{"compound": "SbNbO4", "space_group": "Cmmm", "method": "DFT-HSE06", "calculated E_gap [eV]": 1.1, "expt.": "SbNbO4 (Pna21): band gap = 3.12 eV (powder)"}
{"compound": "ruthenium tungsten nitride RuWN2", "space_group": "P3m1", "method": "DFT-HSE06", "calculated E_gap [eV]": 0.0}
{"compound": "LuAl5", "space_group": "P6/mmm", "method": "DFT-PBEsol", "calculated E_gap [eV]": 0.0}
{"compound": "Y3Na3Se5S", "space_group": "Cm", "system": "at 1 GPa", "method": "DFT-PBEsol", "calculated E_gap [eV]": 1.7}
{"compound": "scandium indium gallium oxide ScInGa2O6", "space_group": "R3", "system": "(0001) plane strained biaxially by +2.4%", "method": "DFT-HSE06", "calculated E_gap [eV]": 3.8}
{"compound": "ScSbTe3", "space_group": "P3m1", "method": "DFT-HSE06", "calculated E_gap [eV]": 1.2}
{"compound": "tin selenide SnSe2", "system": "2D form, at the lattice parameters of SnS2", "method": "DFT-PBEsol", "calculated E_gap [eV]": 0.5}
{"compound": "barium titanium oxide BaTiO3", "space_group": "Amm2", "system": "+2.4% biaxial (100) strain at constant perpendicular cell length", "method": "DFT-HSE06", "calculated E_gap [eV]": 4.1, "expt.": "unstrained BaTiO3 (perovskite, P4mm): band gap = 3.3 eV (approximate)"}
{"compound": "ordered Hg0.5Zn0.5S", "space_group": "P3m1", "method": "PBE+U", "calculated E_gap [eV]": 0.5}
{"compound": "CuAu-ordered Ga0.5Al0.5N", "system": "(001) plane strained biaxially by -1%", "method": "HSE06@PBE", "calculated E_gap [eV]": 4.0}
{"compound": "ordered Sn0.2Ge0.4Si0.4", "space_group": "Cm", "method": "HSE03", "calculated E_gap [eV]": 0.6}
{"compound": "In2GaAlS6", "space_group": "P-6m2", "method": "HSE06@PBE", "calculated E_gap [eV]": 1.2}